First-principles data

a Si dangling bond (backed by two C and one N) with Sb in place of the Si near the interface of nitrided SiO2 on 4H-SiC(11-20), 0.7 Å into the 4H-SiC from interface 2 by HSE06 (remark: one site in one model) -> net spin moment, q = -2 0.00 μB, nearest-neighbour distance of the Sb atom (Sb–N), q = -2 2.150 Å, atomic charge of Sb in the intrinsic atomic orbital basis, charge state -2 0.37 e